| crystal | system | theory | remark | standard Gibbs free energy change at 25 °C [kJ/mol] |
|---|---|---|---|---|
| change from octahedral [MgCl(OH)(H2O)4] (S = 0) to trigonal bipyramidal [MgCl(OH)(H2O)3] (S = 0) in aqueous medium | atom balance closed with H2O(liq) | PBE0-D3(BJ)/SMD//B3LYP-D4 with no outer waters | not checked against measurements | 1.8 |